Calculated properties

compound  symmetry  system  theory  remark  result
PdSnS(001) surface  P213, cubic  6.1 Å thick film  DFT (PBEsol)  -  E_vac − E_CBM 4.52 eV
TaNbAu  Ima2, orthorhombic  -  DFT (PBEsol)  -  DOS within ~0.4 eV of E_F 0.904 states/eV per atom; E_mix (ref. Nb2Au and Ta2Au, both I4/mcm) 0.010 meV atom⁻¹
Nb2WMo4  R3m, rhombohedral  -  BLYP  -  DOS within ~0.4 eV of E_F 0.547 states/eV per atom
HfTa2WSi2  Fmm2, orthorhombic  neutral Hf-on-W antisite (Hf_{W}), 36 atoms per supercell, pure elements as reference  DFT (PBEsol)  -  formation enthalpy -0.94 eV
Mo2O2Br3Cl5  P1, triclinic  -  DFT-LDA  doubtful: it includes the strain energy of another functional's geometry  formation energy -1.38 eV per atom
RuCo4Ni(010) surface  Amm2, orthorhombic  5.0 Å thick film  r2SCAN meta-GGA  -  DOS within ~0.2 eV of E_F 0.834 states/eV per atom; spin polarization around the Fermi energy -55.93 %; largest local spin magnetic moment μ_spin 2.170 μ_B
Zr4Ta2NbVGe4  C2/m, monoclinic  -  r2SCAN meta-GGA  -  theoretical E_gap 0.00 eV
Ru4BeSn7  Imma  far pair  WC  -  DOS within ~0.4 eV of E_F 0.647 states/eV per atom
WMo2Se3Te3  -  sheet  sX-LDA  doubtful  E_vac − E_CBM 3.59 eV
BiInTeS2  Pm, monoclinic  -  DFT-LDA  doubtful  reciprocal of the direction-averaged inverse hole effective mass 0.342 m_0
Mg2Rh5NiB2  P4/mbm, tetragonal  neutral Mg-on-Ni antisite (Mg_{Ni}), periodic cell with 40 atoms  DFT (PBEsol)  -  DOS within ~0.4 eV of E_F 0.582 states/eV per atom; spin polarization around the Fermi energy -13.22 %; cell spin magnetic moment 2.193 μ_B; largest local spin magnetic moment μ_spin 0.686 μ_B
GdOs2Si2(100) surface  I4/mmm, tetragonal  8.3 Å thick film  r2SCAN meta-GGA  -  net magnetization 1.44 μ_B/atom
CoPd2Ni  P-6m2  Fe substituting for Ni, 1 in 9  DFT (PBEsol)  -  substitution energy E_sub -0.40 eV
LaScBi2O6  R3  Cd substituting for Bi (site 2 of 2), 1 in 6  HSE06 hybrid DFT  -  theoretical largest E_g near the Fermi energy 2.383 eV; theoretical occupied-unoccupied gap 0.950 eV; cell spin magnetic moment 1 μ_B; largest local spin magnetic moment μ_spin 0.176 μ_B
Rb2AsSnH  P21/m, monoclinic  -  r2SCAN meta-GGA  -  CBM effective mass 0.21 m_0
ZrW2MoN2  P4mm  (110) surface, 4.3 Å film  rev-vdW-DF2  doubtful: it includes the strain energy of another functional's geometry  surface formation energy 2.00 J m-2
InAlPAs  Pmm2, orthorhombic  -  DFT (PBEsol)  -  theoretical largest E_g near the Fermi energy 1.031 eV; theoretical occupied-unoccupied gap 1.031 eV
orthorhombic SrCuO2  -  Rb-on-Sr substitution (Rb_{Sr}), 1-in-8 replacement  r2SCAN meta-GGA  -  DOS within ~0.4 eV of E_F 0.164 states/eV per atom
Pt5SnSb  P4/mmm, tetragonal  Si-on-Sb substitution (Si_{Sb}), 1-in-4 replacement  HSE06 hybrid DFT  doubtful: it includes the strain energy of another functional's geometry  substitution energy E_sub -0.99 eV
CaSc2Zn9  C2/m, monoclinic  Au-on-Zn substitution (Au_{Zn}) (site 2 of 3), 1-in-27 replacement  r2SCAN+SOC  -  DOS within ~0.4 eV of E_F 0.537 states/eV per atom
lithium metazirconate(100) surface  Cmmm, orthorhombic  10.5 Å thick film  DFT-LDA  doubtful: it includes the strain energy of another functional's geometry  surface formation energy 1.17 J m-2
Rb2AgCoCl6(10-10) surface  P-3m1, trigonal  5.9 Å thick film  TM  -  ionisation energy 4.88 eV
V3Mn2Co  P4/mmm, tetragonal  neutral Mn-on-Co antisite (Mn_{Co}), 24 atoms per supercell, pure elements as reference  r2SCAN+rVV10  doubtful: it includes the strain energy of another functional's geometry  formation enthalpy -0.68 eV
K2LaBiSe4  P2/m, monoclinic  -  WC  -  formation energy -1.29 eV per atom